gaseous CuCl(py) (name: chloro(pyridine)copper) was studied in binary-encounter-Bethe (BEB) theory on G0W0 levels//ωB97X-D3(BJ) (remark: not checked against measurements), where its total electron-impact ionization cross section at 70 eV equals 19.2 Å², its total electron-impact ionization cross section at 100 eV equals 19.4 Å², its total electron-impact ionization cross section at 200 eV equals 16.5 Å², its total electron-impact ionization cross section at 500 eV equals 10.5 Å² and its total electron-impact ionization cross section at 1000 eV equals 6.61 Å².
Within binary-encounter-Bethe (BEB) theory on Hartree-Fock orbitals with an ωB97M-V threshold, gaseous SbCl2(NEt2) (name: dichloro(diethylamido)antimony) (remark: not checked against measurements) is found to have a total electron-impact ionization cross section at 70 eV of 22.7 Å², a total electron-impact ionization cross section at 100 eV of 22.0 Å², a total electron-impact ionization cross section at 200 eV of 17.1 Å², a total electron-impact ionization cross section at 500 eV of 9.90 Å² and a total electron-impact ionization cross section at 1000 eV of 5.96 Å².
Within binary-encounter-Bethe (BEB) theory on Hartree-Fock orbitals with an ωB97M-V threshold, gaseous TiCl3(hmds) (name: (bis(trimethylsilyl)amido)trichlorotitanium) (remark: not checked against measurements) is found to have a total electron-impact ionization cross section at 70 eV of 35.8 Å², a total electron-impact ionization cross section at 100 eV of 34.7 Å², a total electron-impact ionization cross section at 200 eV of 27.4 Å², a total electron-impact ionization cross section at 500 eV of 15.9 Å² and a total electron-impact ionization cross section at 1000 eV of 9.62 Å².
Within binary-encounter-Bethe (BEB) theory on G0W0 levels//ωB97X-D3(BJ), gaseous MnMe2 (name: dimethylmanganese) (remark: not checked against measurements) is found to have a total electron-impact ionization cross section at 70 eV of 10.6 Å², a total electron-impact ionization cross section at 100 eV of 10.4 Å², a total electron-impact ionization cross section at 200 eV of 8.46 Å², a total electron-impact ionization cross section at 500 eV of 5.14 Å² and a total electron-impact ionization cross section at 1000 eV of 3.17 Å².
Within binary-encounter-Bethe (BEB) theory on G0W0 levels//ωB97X-D3(BJ), gaseous Zr(GeH3)(NMe2)3 (name: tris(dimethylamido)(germyl)zirconium) (remark: not checked against measurements) is found to have a total electron-impact ionization cross section at 70 eV of 36.7 Å², a total electron-impact ionization cross section at 100 eV of 35.2 Å², a total electron-impact ionization cross section at 200 eV of 27.3 Å², a total electron-impact ionization cross section at 500 eV of 15.8 Å² and a total electron-impact ionization cross section at 1000 eV of 9.52 Å².
Within binary-encounter-Bethe (BEB) theory on G0W0 levels//ωB97X-D3(BJ), gaseous HfH(NMe2)3 (name: tris(dimethylamido)hydridohafnium) (remark: not checked against measurements) is found to have a total electron-impact ionization cross section at 70 eV of 31.6 Å², a total electron-impact ionization cross section at 100 eV of 30.6 Å², a total electron-impact ionization cross section at 200 eV of 24.1 Å², a total electron-impact ionization cross section at 500 eV of 14.0 Å² and a total electron-impact ionization cross section at 1000 eV of 8.49 Å².
Within binary-encounter-Bethe (BEB) theory on G0W0 levels//ωB97X-D3(BJ), gaseous GeMe3(NHMe) (name: trimethyl(methylamino)germane) (remark: not checked against measurements) is found to have a total electron-impact ionization cross section at 70 eV of 19.3 Å², a total electron-impact ionization cross section at 100 eV of 18.5 Å², a total electron-impact ionization cross section at 200 eV of 14.4 Å², a total electron-impact ionization cross section at 500 eV of 8.27 Å² and a total electron-impact ionization cross section at 1000 eV of 4.97 Å².
gaseous LaI3 (name: lanthanum triiodide) was studied in binary-encounter-Bethe (BEB) theory on G0W0 levels//ωB97X-D3(BJ) (remark: not checked against measurements), where its total electron-impact ionization cross section at 70 eV equals 22.0 Å², its total electron-impact ionization cross section at 100 eV equals 20.0 Å², its total electron-impact ionization cross section at 200 eV equals 14.4 Å², its total electron-impact ionization cross section at 500 eV equals 7.85 Å² and its total electron-impact ionization cross section at 1000 eV equals 4.62 Å².